Simulation summary

Q: What does r2SCAN give for VCrGa in I4mm?
A: The B/G is 1.21, the longitudinal acoustic velocity is 6.08 km/s, the shear-wave speed c_s is 3.82 km/s, the average elastic wave velocity v_m is 4.20 km/s, the θ_D is 522 K and the κ_L,min is 1.3 W/m·K.

Task: estimate the r2SCAN+rVV10 result for SnGeTeSe in R3m.
Answer: calculated band gap including spin-orbit coupling 0.00 eV